First-principles data

- tetragonal BeLi2Cl4 (space group I-42m): HSEsol mean electron mass 0.48 electron masses
- TaWPd6 (space group Cmmm): vdW-DF3-opt1 volume 14.9 Å³ per atom
- orthorhombic FeRhCu4 (space group Amm2): PBEsol+DMFT largest lasting moment of a d shell in the paramagnet 2.533 μB, largest instantaneous moment of a d shell 2.720 μB
- monoclinic SrPbCdO2ICl (space group Cm): DFT (r2SCAN) lowest optical phonon at the zone centre (negative if imaginary) 50.93 cm⁻¹, mean electronic relative permittivity 4.249, long-wavelength refractive index (mean over directions) 2.061
- BaAgO2 (space group P4/mmm): DFT (r2SCAN) volume 16.7 Å³ per atom
- trigonal Pt2AgGa2 (space group P-3m1): AM05 density of states within about 0.2 eV of the Fermi level 0.344 states/eV per atom
- Rb2Li2SeTe (space group P4mm): DFT (PBEsol) bulk modulus 21 GPa
- Pb4S3Te (space group C2/m): DFT (r2SCAN) energy of formation -0.62 eV per atom
- wurtzite magnesium selenide, +0.75% uniaxial strain along [11-20]: DFT (PBEsol) volume 26.2 Å³ per atom
- orthorhombic BeCd3Se2Te2 (space group Pmm2): DFT (PBEsol) energy of formation -0.43 eV per atom
- orthorhombic BaMgAg2Au (space group Imm2): PET-MAD-S 1.6 (machine-learned potential) volume 24.7 Å³ per atom
- orthorhombic BeZnTeSe (space group Pmc2_1): DFT (r2SCAN) hole mass (harmonic mean over directions) 0.410 m_e, highest zone-centre vibration of the computed cell 470.9 cm⁻¹, energy of mixing from BeZnTe2 and BeZnSe2 in the Pmc21 structure 41.74 meV/atom